Simulation summary

layered LiO$_{2}$Rh (11-20) in No. 166, 6.1 Å slab | GGA-PBEsol | electron work function: 4.38 eV
D019 Ti3Sn in P63/mmc, (10-11) surface, 10.3 Å film | BLYP | computed band gap: 0.00 eV